Simulation summary

When In5 N6 Sc1 (Pmm2, #25) is calculated with MACE-MPA-0 (machine-learned potential), the volume is 16 Å³/atom.